First-principles data

Formula & Symmetry & System & Method & Remark & Result \\
\hline
amorphous HfO2 with 6.7 OH/nm² & - & reaction [C2H5O]* + Ru(tmm)(CO)3 → [C2H5O]Ru(tmm)(CO)2* + CO (Ru(tmm)(CO)3 = tricarbonyl(trimethylenemethane)ruthenium) at a full inhibitor layer of ethanol (bound by EtOH + OH* → C2H5O* + H2O; 5.9 per nm²), supercell area 1.19 nm², p_gas = 10 Pa & transition-state theory on r2SCAN+rVV10 & not checked against measurements; a higher saddle may lie on the way; an unconfirmed saddle; one patch of a glass that a learned potential made; with estimated vibrations & log10 of the pre-exponential factor for the reaction from the adsorbed state in s⁻¹ at 250 °C 13.2 \\
the reaction Ir(C2H4)* → Ir* + C2H4* on Ir(111) precovered with 9.7 Zn per nm² & - & 1.03 nm² cell & harmonic transition-state theory on RPBE//rev-vdW-DF2 & the surface itself rearranges; only an estimate, as no saddle converged & log10(k_1/s⁻¹), forward step, T = 200 °C -4.3; log10(k_1/s⁻¹), forward step, T = 300 °C -1.3; log10(k_1/s⁻¹), forward step, T = 400 °C 0.8; 300 °C reverse rate constant per site at unit coverages, log10(k/s⁻¹) 11.6 \\
the first transition state in the aqueous cleavage of the Zr-N bond of ZrF3-NHZr(OH)3 (a cluster model of the oxidised surface of a nitride of Zr) by F⁻ & - & 3 further explicit waters, etchant at 1 mol/L, a path on which the metal first binds the new group; at this point: Zr-F forms & ωB97M-V/SMD//B3LYP-D4 & - & Wiberg index of the scissile Zr–N bond to the leaving group 0.49; IAO-derived charge of the zirconium center 1.86 e; q_IAO(leaving N) -1.00 e; Wiberg index for the partially formed Zr-F bond 0.07 \\
zinc-blende SiC & - & H_i-V_Si, 3C polytype, charge 0, spin 3/2, about C3v symmetry, nucleus: Si with 4 C at 1.88 to 1.89 Å, 4.61 Å from the atom with the most spin, mean of 3 alike & PBEsol on HSE06 geometries & a state with opposed spins is lower; not HSE06's ground state; the isotropic part lacks core polarization & Fermi-contact hyperfine coupling a for silicon-29 -1.86 MHz; anisotropic ²⁹Si hyperfine constant b (A∥ = a + 2b) -0.52 MHz \\
pair of neutral He and Fe atoms in vacuum & - & lowest-energy state found, classical scattering from the repulsive branch, as a function of c.m. collision energy & scalar-relativistic PBE0 & not checked against measurements & momentum-transfer cross section at 100 eV 1.14 Å²; momentum-transfer cross section at 300 eV 0.552 Å²; momentum-transfer cross section at 1000 eV 0.221 Å²; momentum-transfer cross section at 3000 eV 0.0760 Å² \\
fourth transition state in the aqueous oxidation of the Ge-Si bond of Ge(OH)3-SiH3 (a cluster model of SiGe) by HO2⁻ & - & 3 further explicit waters, etchant at 1 mol/L, multistep oxidation; at this point: Si-O breaks and H transfer & ωB97M-V/SMD//B3LYP-D4 & - & IAO-derived charge of the germanium center 0.82 e; q_IAO(leaving Si) 1.03 e \\
a-InGaZnO (In:Ga:Zn = 3:2:1) & - & O atom (bonded to 2 In, 1 Ga and 2 Zn; to 2 In, 1 Ga and 1 Zn without the defect; 3.01 Å from the defect) at interstitial H (charge -1; as a hydroxyl; nearest metals Ga at 2.3 Å, Zn at 2.5 Å, Ga at 2.6 Å, In at 2.8 Å and In at 2.8 Å) & r2SCAN meta-GGA & such values missed their lab check; a learned potential made the glass; metals trap two of the electrons, and in HSE06 such forms are almost never as stable as charge +1; includes a lasting rearrangement of the glass & ¹⁷O C_Q 3.45 MHz; EFG asymmetry parameter η 0.64 \\
an extra Zn atom in organosilicate glass (SiCOH) with one methyl group to three Si & - & Fermi level at mid-gap & DD-PBE0 on r2SCAN geometries & not checked against measurements; the glass is a bond-switching model; no lower charge was tried & lowest-energy charge state 0.00 e \\
Pd4La3Si4 & Immm, #71 & r2SCAN-relaxed structure, a < b < c & r2SCAN+SOC + Boltzmann transport with a constant mean free path & the same calculation in r2SCAN missed its lab check; so anisotropic that a polycrystal's value can lie far from the mean & Hall carrier concentration n_H at 295 K (from the magnitude of the mean R_H) 4.73 ×10²² cm⁻³; carrier Hall mobility normalised to a mean free path of 1 nm at 295 K 0.773 cm² V⁻¹ s⁻¹ \\
vacancy on an O site in a stack of amorphous ZrO2 with TiN(001) electrodes on both sides & - & mixed Ti/Zr site (1 Ti, 3 Zr), 2.0 Å from the electrode's outermost plane at interface 1, 8.6×10¹³ cm⁻² & HSE06 hybrid DFT & one site in one model; far spins add noise; not checked against measurements & formation energy at the metal gate Fermi level, chemical potential from O2 molecules 5.36 eV; oxygen scavenging energy of this site, with the O ending as an interstitial in the electrode interior (negative = favorable) 6.93 eV; O scavenging energy with this site's O substituting at an already empty N site in the electrode (negative = energy gain) 1.34 eV \\
SiO2 in a low-density amorphous state & - & one HF molecule, lowest-energy solute site in one amorphous cell, centred 2.65 Å from the nearest atom of the solute-free host, minimum solute–host separation r(H–O) = 1.71 Å & rev-vdW-DF2 on r2SCAN+rVV10 geometries & not checked against measurements; the glass is a bond-switching model & gas insertion energy E_ins (w.r.t. the free gas, negative for binding) -0.40 eV \\
Gd-doped polar orthorhombic Hf0.5Zr0.5O2 (Pca2₁) with Gd on 12.5% of cation sites and charge-compensating vacancies on 3.12% of O sites & - & (111) film, biaxial strain ε = 0%, one quasi-random cation arrangement in a Hf14Zr14Gd4O62 cell & r2SCAN+rVV10 & - & average Born effective charge of Gd 4.01 e; average Born effective charge of Hf 5.17 e; average Born effective charge of Zr 5.28 e; average Born effective charge of O -2.62 e \\
Ge_B–V_N complex in free-standing monolayer h-BN & - & - & rev-vdW-DF2 & the conduction band edge is a weakly bound state; such values missed their lab check & transition level ε(2+/+) measured down from the CBM 6.02 eV; donor ionization energy (+/0) 4.40 eV; transition level ε(0/−) measured down from the CBM 0.41 eV \\
SiIN(C(CH3)(NCH(CH3)2))(CH(CH3)2) adsorbed on Ni/Si-terminated NiSi(111) & - & - & RPBE//rev-vdW-DF2 & the same calculation in rev-vdW-DF2 missed its lab check; the surface itself rearranges & formation energy relative to CH4(g), NH3(g), SiH4(g), HI(g) and H2(g) 7.88 eV \\
CHC on CoSi2(110) with mixed Co/Si termination & - & slab area 1.21 × 10⁻¹⁴ cm² per cell & rev-vdW-DF2 & not checked against measurements; the surface itself rearranges & ΔE_f per adsorbate at 13.2 nm^-2 vs. CH4(g) and H2(g), mean 4.00 eV \\
ZnO:Se (wurtzite, 4.17% of anion sites substituted) & - & unstrained Zn48O46Se2 supercell & r2SCAN+rVV10 & - & mean BEC of Zn perpendicular to c 2.09 e; Z*_33(Zn), mean, with axis 3 along c 2.17 e; mean BEC of O perpendicular to c -2.13 e; Z*_33(O), mean, with axis 3 along c -2.18 e; mean BEC of Se perpendicular to c -1.31 e; Z*_33(Se), mean, with axis 3 along c -1.86 e \\
gaseous HfCl3(acac)⁻ & - & doublet, anion of: (acetylacetonato)trichlorohafnium & ωB97X-D3(BJ) & - & Hirshfeld spin population on the acetylacetonato ligand 0.91 \\
aqueous-phase scission of the indium–oxygen bond in In(OH)2(H2O)-OIn(OH)2(H2O) (a molecular model for In2O3) by HBr & - & with 3 extra waters treated explicitly, 1 mol L⁻¹ preassembled etchant, metal first coordinates the incoming group & r2SCAN-D4/SMD//B3LYP-D4 & this method missed its lab check; the change with temperature is unreliable; a structure keeps a stray imaginary mode; the metal has fewer neighbors than in many solids, so may react far more easily than its film; the metal may hold too few waters; ωB97M-V's barriers on metals are below measured ones; forms with a further bridge, which can be much lower, were left out & log10 of the per-bond transition state theory rate in s⁻¹ at 80 °C with 1 M preformed etchant complex 8.3 \\
gas-phase reaction IrCl → Ir + Cl & - & - & a collision-limit estimate on ωB97M(2)//PBE0-D3(BJ) & not checked against measurements; spin-orbit coupling is treated only roughly & log10 of the upper-bound first-order rate constant (s⁻¹) in the high-pressure limit at 200 °C -22.0; log10 of the upper-bound first-order rate constant (s⁻¹) in the high-pressure limit at 300 °C -15.6; log10 of the upper-bound first-order rate constant (s⁻¹) in the high-pressure limit at 400 °C -11.0 \\
amorphous oxide of In and Zn in the atomic ratio 1:5 & - & O atom (bonded to 1 In and 3 Zn; 2.96 Å from the defect) (the higher in coupling of 2 such) at an O vacancy holding one H (charge +1; as H on metal; the missing O was bonded to 4 Zn; nearest metals Zn at 1.9 Å, Zn at 2.0 Å, Zn at 2.0 Å, Zn at 2.8 Å and Zn at 3.1 Å) & HSE06 on r2SCAN geometries & such values missed their lab check; a learned potential made the glass & ¹⁷O C_Q 2.87 MHz \\
otherwise H-terminated Si(001)-(2×1) & - & reaction SiH2CH3* + H* → SiH2* + CH4(g) (elimination from an adsorbed fragment; the group's CH3 leaves with the other site's H) at neighbouring atoms of two dimers in one row (Si-SiH2CH3 and Si-H), slab model with a 2.36 nm² lateral cell & RPBE//r2SCAN+rVV10 & not checked against measurements; the path's product lies well above the lowest & energy change of reaction, final state = separated products 2.17 eV; ΔE_rxn (adsorbed products, before desorption) 2.24 eV; desorption energy E_des (gaseous product) -0.07 eV \\
gas-phase dissociative ionization e⁻ + WCp2H → WCpH + Cp⁺ + 2 e⁻ & - & - & r2SCAN-D4//ωB97X-D3(BJ) & not checked against measurements & thermochemical threshold at 0 K 13.44 eV \\
a-InGaZnO (In:Ga:Zn = 2:1:2) & - & O atom (bonded to 1 In and 3 Zn; 3.88 Å from the defect) at interstitial H (charge +1; as a hydroxyl; nearest metals Ga at 2.3 Å, Ga at 2.5 Å, Zn at 2.7 Å, Ga at 3.3 Å and In at 3.3 Å) & r2SCAN meta-GGA & not checked against measurements; a learned potential made the glass; includes a lasting rearrangement of the glass; without the cell's charged background, about 0.2 eV higher per unit of positive charge; with the core hole its sign may differ & initial-state O 1s binding energy relative to the average for oxygen in the defect-free film 0.43 eV; initial-state ΔBE(O 1s) vs. the same atom without the defect -0.04 eV \\
the Cu vacancy on Al/Cu-terminated C2/m CuAl(20-1) & - & top atoms shifted to the lowest form found in the cut's own cell, cell with β = 125° & r2SCAN + transition-state theory with r2SCAN vibrations & this method missed its lab check on pure metals' adatoms; this form of the face wouldn't be stable in equilibrium & log10 of the [0-10]-direction defect diffusion coefficient in cm²/s at 300 °C -9.2 \\